DFT results

[MACE-MPA-0 (machine-learned potential)] Pd9InSb2 (space group P-3m1): bulk elastic modulus = 140 GPa
[DFT (r2SCAN)] BaLu2S4 (space group Fd-3m): crystal density = 5.099 g/cm³, average distance from each atom to its closest neighbor = 2.749 Å, a = 11.70 Å, average S-site bond length (4 nearest neighbors) = 2.771 Å; vs measured: BaLu2S4 (CaFe2O4 type, Pnma): density 5.99 g/cm³ (X-ray density)
[DFT-PBEsol] Ba4As2HBr (space group R-3m), +1.5% biaxial strain in the (0001) plane: strain-induced change in total energy = 1.401 meV per atom, average of the two in-plane principal stresses (tension taken as positive) = 0.448 GPa
[r2SCAN+D3(BJ)] Y2H2SeS3 (space group Pm): CBM effective mass = 1.09 m_e
[DFT-PBEsol] Ag2CuNbTe4 (space group P-42m, no. 111): εs = 9.4
[LAK] TiAl2Si2 (space group P-3m1, no. 164): volume = 17.0 Å³/atom
[DFT (r2SCAN)] Hg3STe2 (space group P3m1): formation energy per atom = -0.17 eV atom⁻¹
[AM05] LaRu2SiAs (space group I4mm, no. 107): volume = 17.6 Å³/atom